First-principles data

Within HSE06 ΔSCF on r²SCAN+rVV10 geometries, a Sn atom (in C6H17N3Sn; bonded to 3 N, and to O of the surface) of the adsorbed product of the step O-Sn(NMe2)3* + H → O-Sn(NMe2)2(NMeCH2)* + H2 (earlier: Sn(NMe2)4 binds at O-H and loses NMe2 as HNMe2) on silanol-terminated SiO2 (α-cristobalite, (101) face) with 4.9 single ≡Si–OH sites per nm² (coverage 0.61 per nm²) (remark: its lab check passed, but had no case like this; its calibration, in a metal, may not carry over; the product may have lower forms; less sure, as electrons probably drifted into a level that the hole pulls down) is found to have a Sn 3d5/2 core-electron binding energy (CEBE) from the adsorbate-free substrate's vacuum level on a scale anchored to one measured line of 492.85 eV. Within PBEsol at r²SCAN's lattice, P incorporated on the Hf sublattice (P_Hf) in baddeleyite-type HfO2 (charge +1, C1 symmetry) is found to have an average distance between the defect P atom and 4 neighboring O atoms of 1.575 Å. Within one-shot HSE06 on r²SCAN+rVV10 orbitals and geometries, an m-ZrO2 (-101) slab in vacuum (P21/c, 8 cation layers) (with 1 HF taken up on each face per 35 Å² cell) (remark: not checked against measurements; sensitive to the arrangement of H; the k-mesh can miss a band edge) is found to have an Eea relative to the bulk conduction-band edge (mean of both sides) of 3.04 eV. the aqueous equilibrium [CeF6]²⁻ + F⁻ ⇌ [CeF7]³⁻ was studied in ωB97M-V/SMD//B3LYP-D4 with 12 explicit outer waters (remark: this method missed its lab check; the method's mean absolute error on like measurements is 1.8 log units), where its lg K for complex formation at 25 °C equals 0.7 and its standard reaction free energy ΔG° at 25 °C equals -3.9 kJ/mol. One Kr atom in non-crystalline silicon oxycarbide containing 9 atom % C but no H (simulation cell Si42C10O64) (at one cell's bottleneck, in a ring of 10 Si, 1 C and 9 O atoms, centred 2.31 Å from the nearest atom of the undisturbed glass, closest contact Kr to O 2.62 Å) was studied in PBE0-D3(BJ) on r²SCAN+rVV10 geometries (remark: not checked against measurements; the glass is a bond-switching model), where its ETS − E_gas for permeation (TS: highest point of the easiest path through the glass, gas: free-gas reference state) equals 1.30 eV and its overall diffusion barrier along the optimal minimum-energy path (MEP) through the glass, referenced to the lowest-energy site equals 1.65 eV. a single Mo adatom on Cu(100) with Pd in a quarter of its top layer was studied in transition-state theory on PBEsol with r²SCAN+rVV10's prefactor (remark: not checked against measurements; the added element's arrangement is assumed), where its site-to-site jump frequency per path along the easiest direction at 25 °C equals 69 s⁻¹, its site-to-site jump frequency per path along the easiest direction at 100 °C equals 9400 s⁻¹, its site-to-site jump frequency per path along the easiest direction at 250 °C equals 2.5e+06 s⁻¹ and its site-to-site jump frequency per path along the easiest direction at 400 °C equals 5.7e+07 s⁻¹. Within DFT (PBEsol), substitutional Li (Li_Au) in Au (remark: this method missed its lab check) is found to have a change in defect formation energy at -1.5% volumetric strain under hydrostatic deformation of -64 meV, a change in defect formation energy at +1.5% volumetric strain under hydrostatic deformation of 55 meV, a change in defect formation energy at -2% biaxial strain in the (111) plane of -63 meV, a change in defect formation energy at +2% biaxial strain in the (111) plane of 40 meV, a formation energy relative to the unstrained crystal at -1% strain under [100] uniaxial stress of -3 meV and a formation energy relative to the unstrained crystal at +1% strain under [100] uniaxial stress of 2 meV. Within ωB97M-V//ωB97X-D3(BJ), the gas-phase dissociative ionization e⁻ + WHCl5 → WCl5 + H⁺ + 2 e⁻ (remark: not checked against measurements) is found to have a thermochemical threshold Eth(0 K) of 14.69 eV. Within CCSD(T)//PBE0-D3(BJ), the gas-phase reaction BMe2(NiPr2) → BMe2 + NiPr2 (remark: not checked against measurements) is found to have a bond-breaking enthalpy at 298 K of 501.9 kJ/mol. MoN(CO)(ads) → MoN(ads) + CO(ads) on Mo(110) was studied in RPBE//rev-vdW-DF2 (remark: this method puts whole depositions too far uphill), where its reaction energy at infinite separation of the adsorbed species equals 0.62 eV. Within ωB97M-V/SMD//B3LYP-D4 with 12 explicit outer waters plus a DLPNO-CCSD(T) correction found without them, the aqueous ligand substitution [Ti(OH)4(H2O)2] + H3PO4 → [TiO(HPO4)(H2O)4] + H2O (ligand, in any protonation state: phosphate) (remark: not checked against measurements, and ωB97M-V/SMD's mean absolute error on binding constants is 1.8 log units) is found to have a log_10 K (25 °C) of 15.1. the RuF4/Ru(0001) adsorption system was studied in rev-vdW-DF2 (remark: this method missed its lab check on binding energies; some starts fell apart, so it may be short-lived), where its harmonic Gibbs free energy of adsorption at 10 Pa and 200 °C equals -2.64 eV, its harmonic Gibbs free energy of adsorption at 10 Pa and 300 °C equals -2.36 eV and its harmonic Gibbs free energy of adsorption at 10 Pa and 400 °C equals -2.07 eV. An O atom (bonded to 1 In and 2 Ga; 2.92 Å from the defect) at an O vacancy holding one H (charge +1; as H on metal; the missing O was bonded to 1 In, 1 Ga and 1 Zn; nearest metals Ga at 1.8 Å, Zn at 1.9 Å, In at 2.2 Å, In at 3.5 Å and Ga at 3.5 Å) in a-InGaZnO (In:Ga:Zn = 2:1:2) was studied in LAK on r²SCAN geometries (remark: such values missed their lab check; a learned potential made the glass), where its NQCC C_Q for ¹⁷O equals -3.04 MHz. Within r²SCAN with HSE06 band edges + a hydrogenic model with r²SCAN's band mass, Er incorporated on the Cd sublattice (Er_Cd) in cubic CdS (space group F-43m) (remark: this method missed its lab check; 4f levels left out) is found to have a charge-state transition level (1+/0) referenced to the VBM of 2.08 eV and a charge-state transition level (1+/0) under the CBM of 0.03 eV. Pb on Zn's site in wurtzite ZnO (space group P63mc) (with the pure elements as reservoirs) was studied in rev-vdW-DF2 with HSE06 band edges (remark: not checked against measurements), where its defect formation energy E^f for a mid-gap Fermi level equals 1.75 eV and its most stable charge state with the Fermi level at midgap equals 1 e. the Ru vacancy on Si-terminated CsCl-type RuSi(210) (ideal cut, lowest-energy termination) was studied in RPBE (remark: the same calculation in r2SCAN missed its lab check on pure metals' adatoms; this ideal face wouldn't be stable in equilibrium), where its hopping barrier along [001] equals 0.89 eV. isolated Pd atom on defective free-standing ML GaS (one V_S, upper face) (where it lands from below) was studied in r²SCAN+rVV10 (remark: this method missed its lab check), where its signed height from the midplane of the layer, positive above equals -3.04 Å. dissociative ionization of gaseous AgO by electron impact to form Ag⁺ + O + 2 e⁻ was studied in r²SCAN-D4//ωB97X-D3(BJ) (remark: not checked against measurements), where its thermochemical threshold Eth(0 K) equals 9.98 eV. Within HSE06 on r²SCAN geometries, an O atom (bonded to 2 In and 1 Ga; 2.79 Å from the defect) at interstitial H (charge -1; as a hydroxyl; nearest metals Zn at 2.6 Å, Zn at 2.7 Å, Zn at 2.8 Å, In at 2.9 Å and In at 3.3 Å) in amorphous InGaZnO4 quenched at 270 K/ps (remark: such values missed their lab check; a learned potential made the glass; metals trap two of the electrons, and in HSE06 such forms are almost never as stable as charge +1; includes a lasting rearrangement of the glass) is found to have a NQCC C_Q for ¹⁷O of 5.92 MHz. Within transition-state theory on rev-vdW-DF2//r²SCAN+rVV10 (no better than guessing on published processes), the initial uptake of (1,3-cyclohexadiene)(p-cymene)ruthenium after the inhibitor (dimethylamino)trimethylsilane (100 Pa; a layer with a one-molecule gap in each cell wherever it stays) on bare Ru(0001) as against amorphous SiO2 with 4.1 × 10¹⁴ OH/cm² (precursor at 10 Pa) (remark: this method missed its lab check on sticking probabilities; first steps on ideal surfaces, not a film's selectivity; one patch of a glass that a learned potential made; the limits are for a further step that takes 1 s or no time; the slab has a lower form; this approach missed its lab check on selectivity; uptake on Ru(0001) may be too high; uptake on SiO2 is rough) is found to have a lower bound on the uptake rate on Ru(0001) relative to that on SiO2 at 150 °C, as log10 of 15.0, a lower bound on the uptake rate on Ru(0001) relative to that on SiO2 at 250 °C, as log10 of 7.4, an upper bound for the uptake rate on Ru(0001) relative to that on SiO2, as log10, at 150 °C of 24.1 and an upper bound for the uptake rate on Ru(0001) relative to that on SiO2, as log10, at 250 °C of 23.3. Within r2SCAN meta-GGA, a neutral N vacancy (Vac_N) in V2N (space group P-31m) (the lowest of the inequivalent N sites, removed N referred to the pure element) (remark: not checked against measurements) is found to have a formation energy E_f of 3.64 eV. Within DD-RSH-CAM + a hydrogenic model with r²SCAN's band mass, S incorporated on the As sublattice (S_As) in In3AlAs4 (space group P-43m) (an ordered alloy) (remark: spin-orbit coupling matters here, and is left out; this method missed its lab check) is found to have a charge-state transition level (1+/0) referenced to the VBM of 1.15 eV and a charge-state transition level (1+/0) under the CBM of 0.00 eV. The reaction C (adatom) + Si (top layer) → C (top layer) + Si (adatom) (an adatom's exchange into the top layer) on clean Si0.5Ge0.5(001)-2×1, strained to the lattice of Si (−2.0%) (2.36 nm² cell) was studied in transition-state theory on r²SCAN+rVV10 (remark: not checked against measurements; one random arrangement of the alloy), where its log10 k (k in s⁻¹) at 400 °C equals 5.1, its log10 k (k in s⁻¹) at 600 °C equals 7.0, its log10 k (k in s⁻¹) at 800 °C equals 8.1 and its log10 k (k in s⁻¹) at 1000 °C equals 8.9. SiCl3N(CH3)2 adsorbed on the Si-terminated TiSi(210) surface (b < c < a) was studied in rev-vdW-DF2 (remark: this method missed its lab check on binding energies), where its harmonic Gibbs free energy of adsorption at 10 Pa and 200 °C equals 0.46 eV, its harmonic Gibbs free energy of adsorption at 10 Pa and 300 °C equals 0.73 eV and its harmonic Gibbs free energy of adsorption at 10 Pa and 400 °C equals 0.99 eV. The reaction MoCl5 → MoCl4* + Cl* at a full inhibitor layer of benzaldehyde (bound by benzaldehyde → C7H5O* + ½ H2; 2.0 per nm²) on bare tungsten(110) (1.48 nm² cell, gas at 10 Pa) was studied in transition-state theory on r²SCAN+rVV10 (remark: not checked against measurements; an unconfirmed saddle; other bonds change too; the inhibitors move aside, over an unknown barrier; with estimated vibrations), where its log10 of the pre-exponential factor for the reaction from the adsorbed state in s⁻¹ at 400 °C equals 13.2 and its log10[k(400 °C)/s⁻¹] for the adsorbed precursor state reacting equals 2.1. Within r²SCAN+rVV10, the etch step (*Si)2(*SiCl)Si• + CH3F(g) → (*Si)2(*SiCl)SiF + CH3(g) (the dangling bond taking F from CH3F) on Si(100)(2×1) with two Cl atoms per dimer (one on each Si) (1.18 nm² cell) is found to have a zero-point contribution to the activation barrier measured from the adsorbed reactant of -0.06 eV, a ZPE correction to ETS (referenced to the separated reactants) of -0.04 eV, a zero-point energy correction to the adsorption energy prior to reaction of 0.02 eV and a ZPE correction to the reaction energy (separated reactants → separated products) of -0.18 eV. the gas-phase reaction InEtCl2 → InCl2 + Et was studied in a collision-limit estimate on ωB97M-V//PBE0-D3(BJ) (remark: not checked against measurements), where its upper-bound log10 k(p→∞) at 200 °C, with k in s⁻¹ equals -7.8, its upper-bound log10 k(p→∞) at 300 °C, with k in s⁻¹ equals -3.1 and its upper-bound log10 k(p→∞) at 400 °C, with k in s⁻¹ equals 0.3. Within ωB97M-V without VV10//ωB97X-D3(BJ), gaseous AlH(CF3) (name: hydrido(trifluoromethyl)aluminium) (remark: not checked against measurements) is found to have a mean electronic polarisability at zero frequency of 7.91 Å³. Within HSE06 (partly with r²SCAN force constants) + T-matrix and Boltzmann transport, Na on Si's site in 3C-SiC (space group F-43m) (neutral, 3 unpaired electrons, 1e20 defects/cm³) (remark: the same calculation in r2SCAN missed its lab check; leaves out scattering by the defect's spin or reorientation; the change in the bonds probably reaches beyond the atoms calculated; from a small supercell, whose images affect the defect strongly) is found to have a mean phonon-defect scattering rate τ⁻¹ at 2 THz from the mass perturbation VM alone of 0.0022 ns⁻¹, a mean phonon-defect scattering rate τ⁻¹ at 3 THz from the mass perturbation VM alone of 0.012 ns⁻¹, a mean phonon-defect scattering rate τ⁻¹ at 4 THz from the mass perturbation VM alone of 0.040 ns⁻¹, a mean phonon-defect scattering rate τ⁻¹ at 6 THz from the mass perturbation VM alone of 0.25 ns⁻¹, a mean phonon-defect scattering rate τ⁻¹ at 8 THz from the mass perturbation VM alone of 1.3 ns⁻¹ and a mean phonon-defect scattering rate τ⁻¹ at 12 THz from the mass perturbation VM alone of 8.7 ns⁻¹. The reaction OH* + H2 → H* + H2O on TiN(111) with a full monolayer of O at the next-layer N lattice sites and 1/3 ML H bonded to O (0.93 nm² cell, gas at 10 Pa) was studied in transition-state theory on optB88-vdW//r²SCAN+rVV10 (remark: not checked against measurements), where its Ea,des of the gaseous product at 250 °C (Arrhenius) equals 0.52 eV and its log10[k_des(product) (s⁻¹)] at 250 °C equals 10.5. Within RPBE//rev-vdW-DF2, a layer of CH3O adsorbed on the (001) face of beta-Mo2N terminated by both molybdenum and nitrogen (1.08 nm² cell) (remark: not checked against measurements) is found to have an integral formation energy per adsorbate at 0.9 nm⁻² coverage, vs. CH4(g), H2O(g) and H2(g) of 0.67 eV, an integral formation energy per adsorbate at 2.8 nm⁻² coverage, vs. CH4(g), H2O(g) and H2(g) of 0.82 eV, an integral formation energy per adsorbate at 4.6 nm⁻² coverage, vs. CH4(g), H2O(g) and H2(g) of 0.80 eV, an integral formation energy per adsorbate at 5.6 nm⁻² coverage, vs. CH4(g), H2O(g) and H2(g) of 0.80 eV, an integral formation energy per adsorbate at 7.4 nm⁻² coverage, vs. CH4(g), H2O(g) and H2(g) of 0.88 eV and an integral formation energy per adsorbate at 8.3 nm⁻² coverage, vs. CH4(g), H2O(g) and H2(g) of 0.93 eV. Within r²SCAN ΔSCF, interstitial Ge (Ge_i) in zinc-blende SiGe (an ordered alloy, charge 0, atom: Ge with 3 Ge at 2.43 to 2.63 Å and 4 Si at 2.49 to 2.92 Å, part of the defect) (remark: such values missed their lab check; metastable, as the same atoms form a lower defect; one k-point can split like atoms by about 0.3 eV) is found to have a Ge 2p core-electron binding energy shift (ΔCEBE) relative to the pristine lattice of -0.08 eV, an initial-state Ge 2p binding-energy shift with respect to the pristine crystal of 0.08 eV and a ΔEB(Ge 2p) due to final-state effects (vs. the pristine host) of -0.16 eV.